Calculated properties

Formula; Space group; Method; Result
Mo4Mn3; P6/mmm; r²SCAN; "nearest neighbours (Mo–Mo) 2.38 Å; nearest neighbours (Mn–Mn) 2.44 Å; nearest neighbours (Mo–Mn) 2.74 Å"
Y5Cu4Al; P4/mmm; r²SCAN; "nearest neighbours (Y–Cu) 2.98 Å; nearest neighbours (Y–Al) 3.12 Å"
K2Eu(CO3)2; R-3m; r²SCAN; "nearest neighbours (C–O) 1.29 Å; nearest neighbours (Eu–O) 2.46 Å; nearest neighbours (K–O) 2.87 Å"
NaNpS2; I41/amd; r²SCAN; "nearest neighbours (Np–S) 2.81 Å; nearest neighbours (Na–S) 2.84 Å"
Ca3Ir2Ge4; C2/m; r²SCAN; "nearest neighbours (Ir–Ge) 2.43 Å; nearest neighbours (Ca–Ge) 3.02 Å"
Hf2Mo3Si4; P21/c; r²SCAN; "nearest neighbours (Mo–Si) 2.46 Å; nearest neighbours (Si–Si) 2.46 Å; nearest neighbours (Hf–Si) 2.70 Å"
YSc6Te8; Fm-3m; r2SCAN+rVV10; "nearest neighbours (Sc–Te) 2.93 Å; nearest neighbours (Y–Te) 3.06 Å"
Sc6Ni2Ga; Immm; r²SCAN; "nearest neighbours (Ni–Ni) 2.33 Å; nearest neighbours (Sc–Ni) 2.53 Å; nearest neighbours (Sc–Ga) 2.80 Å"
Ti6ZnC4; Cmcm; r²SCAN; "nearest neighbours (Ti–C) 2.07 Å; nearest neighbours (Ti–Zn) 2.56 Å"
C13H8O3S; C2/c; r2SCAN+rVV10; "nearest neighbours (C–H) 1.08 Å; nearest neighbours (C–O) 1.22 Å; nearest neighbours (C–C) 1.38 Å; nearest neighbours (O–S) 1.45 Å"
NaSeO2Cl; P21/m; r²SCAN; "nearest neighbours (Se–O) 1.63 Å; nearest neighbours (Na–O) 2.44 Å; nearest neighbours (Na–Cl) 2.70 Å"
Na3ScPu2Se6; C2/m; r2SCAN+rVV10; "nearest neighbours (Sc–Se) 2.75 Å; nearest neighbours (Pu–Se) 2.91 Å; nearest neighbours (Na–Se) 2.96 Å"
Nb2Se3; C2/m; r²SCAN; nearest neighbours (Nb–Se) 2.57 Å
PuZrF7; P21; r²SCAN; "nearest neighbours (Zr–F) 2.00 Å; nearest neighbours (Pu–F) 2.28 Å"
HfNiGa2; I4mm; r²SCAN; "nearest neighbours (Ni–Ga) 2.41 Å; nearest neighbours (Hf–Ni) 2.65 Å; nearest neighbours (Hf–Ga) 2.79 Å"
K2Cr2UTe6; C2/m; r2SCAN+rVV10; "nearest neighbours (Cr–Te) 2.78 Å; nearest neighbours (U–Te) 3.04 Å; nearest neighbours (K–Te) 3.45 Å"
NiPo2; P-3m1; r2SCAN+rVV10; nearest neighbours (Ni–Po) 2.66 Å
C36 NbZn2; -; r²SCAN; "nearest neighbours (Zn–Zn) 2.42 Å; nearest neighbours (Nb–Zn) 2.91 Å"
Pu2O2Te; I4/mmm; r²SCAN; "nearest neighbours (Pu–O) 2.33 Å; nearest neighbours (Pu–Te) 3.45 Å"
YAgSnCl6; P-31c; r2SCAN+rVV10; "nearest neighbours (Y–Cl) 2.64 Å; nearest neighbours (Ag–Cl) 2.73 Å; nearest neighbours (Sn–Cl) 2.83 Å"
Sr2Os3B5; C2; r²SCAN; "nearest neighbours (B–B) 1.66 Å; nearest neighbours (Os–B) 1.98 Å; nearest neighbours (Sr–B) 2.76 Å"
Ti4SnC2Bi; P-6m2; r²SCAN; "nearest neighbours (Ti–C) 2.14 Å; nearest neighbours (Ti–Sn) 2.97 Å; nearest neighbours (Ti–Bi) 3.03 Å"
Cu4SeS3; Pmn21; r²SCAN; "nearest neighbours (Cu–S) 2.23 Å; nearest neighbours (Cu–Se) 2.36 Å"
Rh3IrPt4; C2/m; r²SCAN; "nearest neighbours (Rh–Pt) 2.72 Å; nearest neighbours (Ir–Pt) 2.73 Å"